First-principles data

low-density a-InGaZnO4 model with ρ = 5.24 g·cm⁻³, O atom (bonded to 3 In and 1 Zn at 2.03 to 2.26 Å), defect-free, melt-quenched sample 5
functional: r2SCAN with semicore states
remark: such values missed their lab check; a learned potential made the glass
¹⁷O quadrupole coupling C_Q (eQV_zz/h): -2.58 MHz